DFT results

Calculations on an ordered monolayer of the carboxylic acid C9H18O2 (R-COOH → RCOO* + H*, R = octyl, H* on a surface anion) on uncoated MgO(100) substrate (grafting density 3.25 molecules/nm², 2 per simulation cell) with r²SCAN+rVV10 on rev-vdW-DF2 geometries (remark: not checked against measurements) yield a monolayer formation energy per molecule from the uncoated substrate and the vapor (negative values favorable) of -2.14 eV.
Calculations on an ordered monolayer of the phosphonic acid C18H39O3P (R-PO(OH)2 → RPO3H* + H*, R = octadecyl, H* on a surface anion) on pristine (110) surface of rutile GeO2 (grafting density 4.2 molecules/nm², 3 per simulation cell) with optB88-vdW on rev-vdW-DF2 geometries (remark: not checked against measurements; sensitive to the slab's thickness; not every molecule is bonded to the surface; protons moved, so the layer isn't quite the equation's product) yield a monolayer formation energy per molecule from the uncoated substrate and the vapor (negative values favorable) of -4.55 eV.
With optB88-vdW on rev-vdW-DF2 geometries, we obtain for an ordered monolayer of the sulfonic acid C8H18O3S (R-SO3H → RSO3* + ½ H2, R = octyl) on bare (111)-oriented aluminum surface (grafting density 4.15 molecules/nm², 2 per simulation cell) (remark: not checked against measurements; a thicker slab binds a little more weakly) a monolayer formation energy per molecule from the uncoated substrate and the vapor (negative values favorable) of -3.19 eV.
With r²SCAN+rVV10 on rev-vdW-DF2 geometries, we obtain for an ordered monolayer of the thiol C6H6S (R-SH → RS* + ½ H2, R = phenyl) on uncovered β-Mo2N (001) surface (grafting density 3.69 molecules/nm², 2 per simulation cell) (remark: not checked against measurements; r2SCAN+rVV10's magnetism here may be an artefact; the uncoated surface has a lower, rebuilt form; a ring has leant over, and binds through its carbons) a monolayer formation energy per molecule from the uncoated substrate and the vapor (negative values favorable) of -2.68 eV.
Calculations on an ordered monolayer of the carboxylic acid C8H8O2 (R-COOH → RCOO* + H*, R = benzyl, H* on a surface anion) on bare α-Al2O3(0001) slab (grafting density 3.41 molecules/nm², 2 per simulation cell) with rev-vdW-DF2 (remark: not checked against measurements) yield a monolayer formation energy per molecule from the uncoated substrate and the vapor (negative values favorable) of -2.70 eV and an areal reaction energy ΔE/A (uncoated surface and gas as reference, ΔE < 0 favorable) of -9.2 eV/nm².
With optB88-vdW on rev-vdW-DF2 geometries, we obtain for an ordered monolayer of the sulfonic acid C10H5F17O3S (R-SO3H → RSO3* + ½ H2, R = 1H,1H,2H,2H-perfluorodecyl) on bare (110)-oriented molybdenum surface (grafting density 3.58 molecules/nm², 1 per simulation cell) (remark: not checked against measurements) a monolayer formation energy per molecule from the uncoated substrate and the vapor (negative values favorable) of -3.74 eV.
Calculations on an ordered monolayer of the phosphonic acid C8H19O3P (R-PO(OH)2 → RPO3H* + ½ H2, R = octyl) on bare (0001)-oriented titanium surface (grafting density 3.85 molecules/nm², 2 per simulation cell) with optB88-vdW on rev-vdW-DF2 geometries (remark: not checked against measurements; r2SCAN+rVV10's magnetism here may be an artefact; a packing with broken molecules is lower, so the layer may not last; without spin, though the layer may be magnetic) yield a monolayer formation energy per molecule from the uncoated substrate and the vapor (negative values favorable) of -4.79 eV.
Calculations on an ordered monolayer of the carboxylic acid C11H5F17O2 (R-COOH → RCOO* + ½ H2, R = 1H,1H,2H,2H-perfluorodecyl) on bare (111)-oriented rhodium surface (grafting density 3.22 molecules/nm², 2 per simulation cell) with r²SCAN+rVV10 on rev-vdW-DF2 geometries (remark: not checked against measurements) yield a monolayer formation energy per molecule from the uncoated substrate and the vapor (negative values favorable) of -1.82 eV and a substrate work function before coating of 5.24 eV.
Calculations on an ordered monolayer of the silanetriol C18H40O3Si (O-H* + R-Si(OH)3 → O-Si(OH)2R* + H2O, R = octadecyl) on hydroxylated monoclinic HfO2(-111), with 2.3 terminal OH and 2.3 bridging OH per nm² (4.58 molecules per nm², 2 per cell) with rev-vdW-DF2 (remark: not checked against measurements; the silanes aren't cross-linked) yield a monolayer formation energy per molecule from the uncoated substrate and the vapor (negative values favorable) of -2.41 eV and an areal reaction energy ΔE/A (uncoated surface and gas as reference, ΔE < 0 favorable) of -11.1 eV/nm².
Calculations on an ordered monolayer of the amine C10H6F17N (R-NH2 → RNH2*, R = 1H,1H,2H,2H-perfluorodecyl) on uncoated GaN(10-10) substrate (grafting density 2.03 molecules/nm², 1 per simulation cell) with rev-vdW-DF2 (remark: not checked against measurements; protons moved, so the layer isn't quite the equation's product) yield a monolayer formation energy per molecule from the uncoated substrate and the vapor (negative values favorable) of -2.81 eV and an areal reaction energy ΔE/A (uncoated surface and gas as reference, ΔE < 0 favorable) of -5.7 eV/nm².
With r²SCAN+rVV10 on rev-vdW-DF2 geometries, we obtain for an ordered monolayer of the phosphonic acid C11H26NO3P (R-PO(OH)2 → RPO3H* + H*, R = 11-aminoundecyl, H* on a surface anion) on pristine (110) surface of rutile SnO2 (grafting density 4.66 molecules/nm², 2 per simulation cell) (remark: not checked against measurements; sensitive to the slab's thickness; not every molecule is bonded to the surface; a proton has passed between the heads, so the equation gives their average form) a monolayer formation energy per molecule from the uncoated substrate and the vapor (negative values favorable) of -3.85 eV.
With optB88-vdW on rev-vdW-DF2 geometries, we obtain for an ordered monolayer of the sulfonic acid C10H5F17O3S (R-SO3H → RSO3* + H*, R = 1H,1H,2H,2H-perfluorodecyl, H* on a surface anion) on bare (001)-oriented monoclinic ZrO2 surface (grafting density 2.48 molecules/nm², 2 per simulation cell) (remark: not checked against measurements; the surface may rebuild to a lower form; includes a rearrangement of the surface) a monolayer formation energy per molecule from the uncoated substrate and the vapor (negative values favorable) of -3.99 eV.
With r²SCAN+rVV10 on rev-vdW-DF2 geometries, we obtain for an ordered monolayer of the amine C4H11N (R-NH2 → RNH2*, R = butyl) on Ta-terminated (0001) face of θ-TaN (grafting density 4.48 molecules/nm², 1 per simulation cell) (remark: not checked against measurements; the uncoated surface has a lower, rebuilt form) a monolayer formation energy per molecule from the uncoated substrate and the vapor (negative values favorable) of -1.43 eV.
With optB88-vdW on rev-vdW-DF2 geometries, we obtain for an ordered monolayer of the aminosilane C12H29NSi (O-H* + R-SiMe2(NMe2) → O-SiMe2R* + HNMe2, R = octyl) on Si(111), with one OH on each top Si atom (grafting density 2.61 molecules/nm², 1 per simulation cell) (remark: not checked against measurements) a monolayer formation energy per molecule from the uncoated substrate and the vapor (negative values favorable) of -1.62 eV.
Calculations on an ordered monolayer of the carboxylic acid C7H6O2 (R-COOH → RCOO* + H*, R = phenyl, H* on a surface anion) on bare β-Ga2O3(010) (4.37 molecules per nm², 3 per cell) with BEEF-vdW on rev-vdW-DF2 geometries (remark: not checked against measurements; the uncoated surface has a lower, rebuilt form) yield a monolayer formation energy per molecule from the uncoated substrate and the vapor (negative values favorable) of -2.27 eV.
Calculations on an ordered monolayer of the sulfonic acid C10H5F17O3S (R-SO3H → RSO3* + H*, R = 1H,1H,2H,2H-perfluorodecyl, H* on a surface anion) on bare anatase TiO2(101) (2.58 molecules per nm², 1 per cell) with rev-vdW-DF2 (remark: not checked against measurements) yield a monolayer formation energy per molecule from the uncoated substrate and the vapor (negative values favorable) of -2.45 eV and an areal reaction energy ΔE/A (uncoated surface and gas as reference, ΔE < 0 favorable) of -6.3 eV/nm².